With PBE, we obtain for the (010) surface of In3AlP4 in Cm (4.1 Å film) a surface formation energy of 0.51 J m⁻². Calculations on Ga2PAs(001) in C2/m (film thickness 13.6 Å) with PBE yield a surface formation energy of 0.92 J m⁻². With rigid-ion Morse (force field), we obtain for the (010) surface of SnGeO4 in Cmmm (6.6 Å film) a surface formation energy of 1.78 J m⁻². Calculations on the (110) surface of TiSnSe4 in Imma (8.0 Å film) with PET-OMat-S (machine-learned potential) yield a surface formation energy of 0.21 J m⁻². With LDA, we obtain for the (110) surface of MgO in Fm-3m (9.0 Å film) a surface formation energy of 2.71 J m⁻². In experiments on MgO (Fm-3m), the mean surface energy is 1 J/m² (298 K, in vacuum or inert gas). Calculations on SnSTe(001) in F-43m (film thickness 11.3 Å) with PBE yield a surface formation energy of 0.15 J m⁻². Calculations on TiAl(11-20) in P-6m2 (film thickness 8.6 Å) with PBE yield a surface formation energy of 1.50 J m⁻². With PBE, we obtain for Ga5P2As2Sb(100) in I-4m2 (film thickness 4.0 Å) (remark: doubtful: it includes the strain energy of another functional's geometry) a surface formation energy of 0.44 J m⁻².